Calculated properties

triclinic MgCd2ZnO4 [P1]
functional: vdW-DF2
calculated widest DOS gap near the Fermi level E_F: 0.522 eV
calculated E_LUMO − E_HOMO: 0.522 eV

CuAu-ordered copper indium disulfide [P-4m2]
functional: HSE06
calculated widest DOS gap near the Fermi level E_F: 1.211 eV
calculated E_LUMO − E_HOMO: 1.211 eV
experiment: CuInS2 (chalcopyrite, I-42d): band gap 1.5 eV (298 K)